| compound | symmetry | functional | result |
|---|---|---|---|
| RhPtZn4Ge2 | P-6m2, #187 | DFT-r2SCAN | states at Fermi level with spin-orbit coupling 0.19 per eV per atom |
| Ta4VMo5 | P4/mmm | DFT-r2SCAN | states at Fermi level with spin-orbit coupling 0.62 per eV per atom |
| Hf2TiTe4 | C2/m, #12 | r2SCAN+rVV10 | states at Fermi level with spin-orbit coupling 0.53 per eV per atom |
| Zr6CoSb2 | P-62m, #189 | DFT-r2SCAN | states at Fermi level with spin-orbit coupling 0.66 per eV per atom |
| Ni5Pd12Pt | C2/m, #12 | DFT-r2SCAN | states at Fermi level with spin-orbit coupling 0.78 per eV per atom |
| TlHgInF2 | P2_1/m, #11 | r2SCAN+rVV10 | states at Fermi level with spin-orbit coupling 0.012 per eV per atom |
| BiPdSnO6 | P-31c, #163 | DFT-r2SCAN | states at Fermi level with spin-orbit coupling 0.38 per eV per atom |
| Mg3HfPd4 | I4/mmm, #139 | DFT-r2SCAN | states at Fermi level with spin-orbit coupling 0.53 per eV per atom |
| La4PdPTe2 | P2/m, #10 | r2SCAN+rVV10 | states at Fermi level with spin-orbit coupling 0.69 per eV per atom |
| Y3BiSe | Pnma, #62 | r2SCAN+rVV10 | states at Fermi level with spin-orbit coupling 0.48 per eV per atom |
| LaAuGa | C2/m, #12 | DFT-r2SCAN | states at Fermi level with spin-orbit coupling 0.55 per eV per atom |
| WMnPd14 | P4/mmm, #123 | DFT-r2SCAN | states at Fermi level with spin-orbit coupling 0.87 per eV per atom |
| La6Sb5Se | C2/m | r2SCAN+rVV10 | states at Fermi level with spin-orbit coupling 0.23 per eV per atom |
| Ti3Nb3Au2 | R32, #155 | DFT-r2SCAN | states at Fermi level with spin-orbit coupling 0.54 per eV per atom |
| AgCo2Te4 | Fd-3m, #227 | DFT-r2SCAN | states at Fermi level with spin-orbit coupling 0.33 per eV per atom |
| Ba2CrThTe7 | Pnma, #62 | r2SCAN+rVV10 | states at Fermi level with spin-orbit coupling 0.10 per eV per atom |
| Pd13Sb2 | P-1 | DFT-r2SCAN | states at Fermi level with spin-orbit coupling 0.57 per eV per atom |
| Au2BiSb3 | R-3, #148 | r2SCAN+rVV10 | states at Fermi level with spin-orbit coupling 0.45 per eV per atom |
| CoIr5Al6 | Cmmm, #65 | DFT-r2SCAN | states at Fermi level with spin-orbit coupling 0.18 per eV per atom; cohesive energy with spin-orbit coupling 5.79 eV/atom |
| La2RuIrIn4 | Amm2, #38 | DFT-r2SCAN | states at Fermi level with spin-orbit coupling 0.38 per eV per atom |
| MnTa3S6 | P6_322, #182 | DFT-r2SCAN | states at Fermi level with spin-orbit coupling 0.27 per eV per atom; cohesive energy with spin-orbit coupling 5.61 eV/atom |
| Hf2NiSi2 | P4/mbm | DFT-r2SCAN | states at Fermi level with spin-orbit coupling 0.36 per eV per atom; cohesive energy with spin-orbit coupling 5.97 eV/atom |
| Ce2USe3S3 | P-62m, #189 | DFT-r2SCAN | states at Fermi level with spin-orbit coupling 0.99 per eV per atom |
| Mg6RhSn2 | P-62m, #189 | DFT-r2SCAN | states at Fermi level with spin-orbit coupling 0.37 per eV per atom |
| Ca3Mn2Ir2O12 | P1, #1 | r2SCAN+U | states at Fermi level with spin-orbit coupling 0.21 per eV per atom |
| Mg8IrZn2 | Imm2, #44 | DFT-r2SCAN | states at Fermi level with spin-orbit coupling 0.35 per eV per atom; cohesive energy with spin-orbit coupling 2.23 eV/atom |
| BaSrIr2Si2 | P4mm, #99 | r2SCAN+rVV10 | states at Fermi level with spin-orbit coupling 0.48 per eV per atom |
| Sc4Ir2Pt | R-3m, #166 | DFT-r2SCAN | states at Fermi level with spin-orbit coupling 0.55 per eV per atom; cohesive energy with spin-orbit coupling 5.92 eV/atom |
| Au4BiSb3 | Pm-3m | DFT-r2SCAN | states at Fermi level with spin-orbit coupling 0.50 per eV per atom |
| Sc2ZrAu3 | P2/m | DFT-r2SCAN | states at Fermi level with spin-orbit coupling 0.73 per eV per atom |
| Tl3ThNp2Te6 | C2/m, #12 | r2SCAN+rVV10 | states at Fermi level with spin-orbit coupling 0.36 per eV per atom |
| TiTaCo2Ir2Zn2 | P-4m2, #115 | DFT-r2SCAN | states at Fermi level with spin-orbit coupling 0.30 per eV per atom; cohesive energy with spin-orbit coupling 5.15 eV/atom |